Calculated properties

Crystal & Space group & Method & Result & lab value \\
\hline
MgLaAgPb2 & I-4m2 & r2SCAN & density 8.383 g/cm^3; mean distance to the closest neighbouring atom 3.024 Å; a-axis lattice constant 4.538 Å; c-axis length 13.19 Å; ⟨d$_{NN}$⟩ (Pb site, 5-fold coordination) 2.915 Å & - \\
Ni$_5$SnP & P4/mmm & r2SCAN & density 8.662 g/cm^3; mean distance to the closest neighbouring atom 2.334 Å; a-axis lattice constant 3.666 Å; c-axis length 6.321 Å; ⟨d$_{NN}$⟩ (Sn site, 12-fold coordination) 2.619 Å & - \\
C$_{18}$H$_{10}$I$_2$O$_2$S$_2$ & P2$_1$/c & r²SCAN+D3(BJ) & density 2.205 g/cm^3; mean distance to the closest neighbouring atom 1.288 Å; a-axis lattice constant 5.145 Å; lattice parameter b 16.28 Å; c-axis length 10.53 Å; angle between the a and c axes of the conventional cell 100.1 degrees & - \\
gold(I) cyanide & R3m & r²SCAN+D3(BJ) & density 6.844 g/cm^3; mean distance to the closest neighbouring atom 1.414 Å; c-axis length 5.062 Å; ⟨d$_{NN}$⟩ (Au site, 2-fold coordination) 1.949 Å & AuCN (P6mm): density 7.12 g/cm³ (298 K) \\
HfGe$_2$SiO$_8$ & Pmmn & r2SCAN & density 6.810 g/cm^3; mean distance to the closest neighbouring atom 1.848 Å; a-axis lattice constant 6.242 Å; lattice parameter b 6.400 Å; c-axis length 5.857 Å; ⟨d$_{NN}$⟩ (Ge site, 6-fold coordination) 1.918 Å & - \\
ErZrCo$_2$ & P4/mmm & PBEsol & density 9.510 g/cm^3; mean distance to the closest neighbouring atom 2.725 Å; a-axis lattice constant 3.179 Å; c-axis length 6.503 Å; ⟨d$_{NN}$⟩ (Er site, 14-fold coordination) 3.020 Å & - \\
NbMo$_5$N$_3$ & P3m1 & r2SCAN & density 9.293 g/cm^3; mean distance to the closest neighbouring atom 2.147 Å; a-axis lattice constant 2.892 Å; c-axis length 15.16 Å; ⟨d$_{NN}$⟩ (Nb site, 3-fold coordination) 2.195 Å & - \\
Sc2Se3 & Immm & r2SCAN & density 3.314 g/cm^3; mean distance to the closest neighbouring atom 2.526 Å; a-axis lattice constant 4.028 Å; lattice parameter b 6.930 Å; c-axis length 11.73 Å; ⟨d$_{NN}$⟩ (Sc site, 6-fold coordination) 2.884 Å & Sc2Se3 (Sc2S3 type, orthorhombic, Fddd): density 4.55 g/cm³ (298 K) \\